orthorhombic Ba3Ge4Se in Pnma | HSE | calculated bandgap 1.5 eV
V3B4 in Immm, (015) surface | r²SCAN | work function 4.7 eV